xenotime-type ScAsO4 was studied in DFT (PBE), where its E_form equals -2.22 eV per atom.

MgInF3 [Pm-3m] was studied in r2SCAN meta-GGA, where its E_form equals -2.96 eV per atom.